DFT results

* V_O–N complex near the m-HfO₂(001)/a-SiO₂ interface, 5.9 Å from interface 1 in m-HfO₂: HISS (remark: one site in one model; shallow levels aren't counted; a nearby site is lower; a lower state of another sort isn't counted; a more oxidized form may be more stable) stable charge state with the Fermi level at the VBM of monoclinic HfO₂ 5 e, charge state of lowest formation energy, Fermi level at the CBM of monoclinic HfO₂ -1 e